Calculated properties

One He atom in porous carbon-doped oxide (SiCOH) with a methyl-to-silicon ratio of 2:3 (Si27C18O45H54 supercell) (at the bottleneck of one simulation cell, centered 3.19 Å from the nearest atom of the unperturbed glass, shortest guest–host contact He···H 3.22 Å) was studied in r2SCAN+rVV10 (remark: the glass is a bond-switching model), where its length of the jump through the saddle point equals 2.5 Å, its max net atomic shift over the hop (glass atoms only) equals 0.0 Å, its diffusion barrier of that individual hop from its less stable site, with coarser settings equals 0.00 eV and its single-hop migration barrier from the deeper site (coarser settings) equals 0.01 eV.
Within r2SCAN+rVV10, one CO molecule in amorphous SiO2 (low density) (at the bottleneck of one simulation cell, in a ring of 10 Si and 10 O, centered 2.86 Å from the nearest atom of the unperturbed glass, shortest O–O contact 2.92 Å) (remark: the glass is a bond-switching model) is found to have a length of the jump through the saddle point of 3.9 Å, a max net atomic shift over the hop (glass atoms only) of 0.1 Å, a diffusion barrier of that individual hop from its less stable site, with coarser settings of 0.02 eV and a single-hop migration barrier from the deeper site (coarser settings) of 0.12 eV.
Within r2SCAN+rVV10, one NH3 molecule in non-crystalline Si4O5N2 (at the bottleneck of one simulation cell, centered 2.31 Å from the nearest atom of the unperturbed glass, shortest guest–host contact H···O 1.96 Å) (remark: a learned potential made the glass; one of the path's saddles is unconfirmed, so the barrier may be too low) is found to have a length of the jump through the saddle point of 0.9 Å, a max net atomic shift over the hop (glass atoms only) of 0.3 Å, a diffusion barrier of that individual hop from its less stable site, with coarser settings of 0.00 eV and a single-hop migration barrier from the deeper site (coarser settings) of 0.22 eV.
Within r2SCAN+rVV10, one N2 molecule in hydrogen-free a-SiOC containing 9 at.% carbon (Si42C10O64 cell) (bottleneck of one cell, ring = 9 Si + 9 O, d(bottleneck center–nearest atom) = 2.44 Å in the unperturbed host, guest–host d_min = 2.56 Å for N···O) (remark: the glass is a bond-switching model; for the intact gas, which may also react with the glass) is found to have a length of the jump through the saddle point of 5.5 Å, a max net atomic shift over the hop (glass atoms only) of 0.1 Å, a diffusion barrier of that individual hop from its less stable site, with coarser settings of 0.46 eV and a single-hop migration barrier from the deeper site (coarser settings) of 0.60 eV.
One triplet O2 molecule in borophosphosilicate glass with three B and two P to 14 Si (modelled as Si28B6P4O75) (at one cell's bottleneck, in a ring of 9 Si, 2 B and 11 O atoms, centred 2.05 Å from the nearest atom of the undisturbed glass, closest contact O to B 2.48 Å) was studied in r2SCAN+rVV10 (remark: the glass is a bond-switching model; the search can miss sites where the gas takes an electron or reacts), where its length of the jump through the saddle point equals 4.2 Å, its max net atomic shift over the hop (glass atoms only) equals 0.6 Å, its diffusion barrier of that individual hop from its less stable site, with coarser settings equals 0.34 eV and its single-hop migration barrier from the deeper site (coarser settings) equals 0.69 eV.
One Kr atom in organosilicate glass (SiCOH) with 25% of its bridges as Si-CH2-Si (Si32C16O48H32 model) (one cell's bottleneck, ring composition 12 Si, 3 C, 9 O, center 1.58 Å from the nearest unperturbed host atom, shortest guest–host distance 2.45 Å (Kr–H)) was studied in r2SCAN+rVV10 (remark: the glass is a bond-switching model), where its length of the jump through the saddle point equals 8.5 Å, its max net atomic shift over the hop (glass atoms only) equals 0.9 Å, its diffusion barrier of that individual hop from its less stable site, with coarser settings equals 0.61 eV and its single-hop migration barrier from the deeper site (coarser settings) equals 0.79 eV.
One HCl molecule in a-C:H (36 at.% H, C96H54) (within the 27-membered carbon ring at a single cell's bottleneck, centred 1.48 Å from the nearest atom of the undeformed glass, tightest contact 1.45 Å between H and C) was studied in r2SCAN+rVV10 (remark: the glass is a bond-switching model; for the intact gas, which may also react with the glass), where its length of the jump through the saddle point equals 10.2 Å, its max net atomic shift over the hop (glass atoms only) equals 0.0 Å, its diffusion barrier of that individual hop from its less stable site, with coarser settings equals 3.97 eV and its single-hop migration barrier from the deeper site (coarser settings) equals 3.98 eV.
One H2O molecule in Si40O40N18C10H14 model of amorphous SiOCN with 11 at.% hydrogen (in the ring of 10 Si, 3 C, 2 N and 5 O atoms forming one cell's bottleneck, centered 2.29 Å from the closest atom of the undeformed glass, with a closest contact of 1.59 Å between H and O) was studied in r2SCAN+rVV10 (remark: the glass is a bond-switching model; for the intact gas, which may also react with the glass), where its length of the jump through the saddle point equals 4.1 Å, its max net atomic shift over the hop (glass atoms only) equals 0.2 Å, its diffusion barrier of that individual hop from its less stable site, with coarser settings equals 0.41 eV and its single-hop migration barrier from the deeper site (coarser settings) equals 0.61 eV.
One He atom in amorphous Si40C44H60 (SiC:H, [H] = 42 at.%) (at the bottleneck of one simulation cell, centered 1.83 Å from the nearest atom of the unperturbed glass, shortest guest–host contact He···H 1.92 Å) was studied in r2SCAN+rVV10 (remark: the glass is a bond-switching model), where its length of the jump through the saddle point equals 3.9 Å, its max net atomic shift over the hop (glass atoms only) equals 0.0 Å, its diffusion barrier of that individual hop from its less stable site, with coarser settings equals 0.28 eV and its single-hop migration barrier from the deeper site (coarser settings) equals 0.32 eV.
One He atom in a-SiCN:H with 39 at.% H (modeled as Si36N22C28H54) (one cell's bottleneck, ring composition 13 Si, 10 C, 3 N, center 1.98 Å from the nearest unperturbed host atom, shortest guest–host distance 2.04 Å (He–H)) was studied in r2SCAN+rVV10 (remark: the glass is a bond-switching model), where its length of the jump through the saddle point equals 5.4 Å, its max net atomic shift over the hop (glass atoms only) equals 0.0 Å, its diffusion barrier of that individual hop from its less stable site, with coarser settings equals 0.17 eV and its single-hop migration barrier from the deeper site (coarser settings) equals 0.17 eV.